First-principles data

Crystal	Symmetry	Theory	Electronic density of states near the Fermi level (within about 0.2 eV) [states/eV per atom]
hexagonal Ti2Si	P-62m, No. 189	r2SCAN	0.532